r²SCAN+D3(BJ) predicts that In2PAs (P1) has a theoretical largest gap near EF of 0.601 eV and a theoretical occupied-unoccupied gap of 0.601 eV.
HSE06+D3(BJ) gives Te substituting for S (site 2 of 3) in Mo5S3Se7 (Cm) (11.1% Te) a theoretical largest gap near EF of 1.453 eV and a theoretical occupied-unoccupied gap of 1.453 eV.
r²SCAN+D3(BJ) gives a neutral Va_In center (site 2 of 6) in In6TeS2Se3 (Cm, no. 8) (36-atom supercell) a theoretical largest gap near EF of 1.212 eV and a theoretical occupied-unoccupied gap of 0.000 eV.
HSE06 predicts that Mg4Zn12S4Te11I (Cm) (remark: doubtful) has a theoretical largest gap near EF of 1.160 eV and a largest single-site spin moment (m_max) of 0.000 Bohr magnetons.
PBEsol predicts that a Ti_Fe center in FeNaFr2Cl6 (Fm-3m, no. 225) (1/4 substitution) has a theoretical largest gap near EF of 0.845 eV and a theoretical occupied-unoccupied gap of 0.000 eV.
DSH predicts that a Mg_Be center in BeLi2SiTe4 (I-4, no. 82) (1/4 substitution) has a theoretical largest gap near EF of 2.527 eV and a theoretical occupied-unoccupied gap of 2.527 eV.
HSE06 predicts that a S_Se center (next to 5 Ba and 1 Ca) in ordered Ba0.75Ca0.25Se (Cmmm, no. 65) (1/16 substitution) has a theoretical largest gap near EF of 2.769 eV and a theoretical occupied-unoccupied gap of 2.769 eV.
HSE06 predicts that a N_P center (site 1 of 4) in AlGa5P6 (Pmm2, no. 25) (1/12 substitution) has a theoretical largest gap near EF of 1.406 eV and a theoretical occupied-unoccupied gap of 1.406 eV.
DSH predicts that NaBiF6 (sodium hexafluorobismuthate) (R-3, no. 148) (remark: doubtful) has a theoretical largest gap near EF of 9.298 eV.
HSE06 gives a neutral Tl interstitial in CsNaTlBi (R3m) (32-atom cell) a theoretical largest gap near EF of 0.665 eV, a theoretical occupied-unoccupied gap of 0.000 eV and a largest single-site spin moment (m_max) of 0.117 Bohr magnetons.
r2SCAN predicts that Ca substituting for Mg in rock-salt MgSe (Fm-3m) (1 in 27) has a theoretical largest gap near EF of 2.555 eV and a theoretical occupied-unoccupied gap of 2.555 eV. Experiment gives undoped MgSe (zinc blende, F-43m) a band gap of 4.05 eV (300 K).
r²SCANh gives ordered Sn0.5Ge0.5S0.5Se1.5 (P3m1, no. 156) a theoretical largest gap near EF of 0.616 eV and a theoretical occupied-unoccupied gap of 0.616 eV.
r2SCAN predicts that a neutral Va_Zn center (site 2 of 2) in ordered Cd0.25Zn0.75Se0.5Te0.5 (Amm2, no. 38) (32-atom supercell) has a theoretical largest gap near EF of 1.279 eV and a theoretical occupied-unoccupied gap of 0.000 eV.
PBEsol0 predicts that a Se_N center (next to 1 As) in Mg2AsN3 (Cmc21, no. 36) (1/24 substitution) (remark: doubtful: the cell isn't fully relaxed) has a theoretical largest gap near EF of 1.951 eV, a theoretical occupied-unoccupied gap of 1.951 eV, a total spin moment per cell of 1 Bohr magnetons and a largest single-site spin moment (m_max) of 0.252 Bohr magnetons.
HSE06 gives a neutral As_Sb center in ordered InP0.25As0.5Sb0.25 (I-4, no. 82) (32-atom supercell) a theoretical largest gap near EF of 0.390 eV and a theoretical occupied-unoccupied gap of 0.390 eV.
HSE06 gives a neutral S vacancy in GdTlS2 (R-3m) (28-atom cell) a theoretical largest gap near EF of 1.098 eV, a theoretical occupied-unoccupied gap of 0.581 eV, a total spin moment per cell of 49 Bohr magnetons and a largest single-site spin moment (m_max) of 7.019 Bohr magnetons.